CsHoMgCl<sub>6</sub> in P312 by DFT-HSE06 (remark: 4f levels left out) => calculated band gap 6.8 eV
CaTaIr in P4/nmm by DFT-r2SCAN => calculated band gap 0.0 eV
NaLi<sub>2</sub>Ba<sub>3</sub>H<sub>9</sub> in P-3m1 by DFT-HSE06 => calculated band gap 3.2 eV
PuAu<sub>2</sub>Si<sub>2</sub> in I4/mmm by DFT-r2SCAN => calculated band gap 0.0 eV
MgSe in Pm-3n by DFT-HSE06 => calculated band gap 3.4 eV [lab value: MgSe (zinc blende, F-43m): band gap = 4.05 eV (300 K)]
CoNiAs in Pnma by DFT-HSE06 => calculated band gap 0.0 eV
RbPuGeSe3 in P21/m by r2SCAN+rVV10 => calculated band gap 0.6 eV
Ag<sub>2</sub>HgNpO<sub>6</sub> in P-1 by DFT-HSE06 => calculated band gap 0.8 eV
PaSbH<sub>2</sub> in R-3m by DFT-r2SCAN => calculated band gap 0.4 eV
Tl<sub>2</sub>Cr<sub>2</sub>GeTe<sub>6</sub> in C2/m by DFT-HSE06 => calculated band gap 0.0 eV
Ca<sub>2</sub>Pd<sub>4</sub>CuSb<sub>3</sub> in P-4m2 by DFT-r2SCAN => calculated band gap 0.0 eV
Rb(H2S)(SH) in P-1 by DFT-HSE06 => calculated band gap 4.7 eV
KAuO2 in Cmcm by DFT-HSE06 => calculated band gap 3.2 eV
Ca<sub>2</sub>MnAs<sub>2</sub> in Ibam by DFT-r2SCAN => calculated band gap 1.4 eV
Gd<sub>2</sub>YTe<sub>4</sub> in P2/m by DFT-HSE06 => calculated band gap 0.0 eV
Ga<sub>2</sub>HfBr<sub>6</sub> in P-31m by DFT-HSE06 => calculated band gap 2.9 eV